First-principles data

1. Al3P2As (P3m1), -2.4% uniaxial strain along [0001]: PBE computed minimum direct energy gap 2.248 eV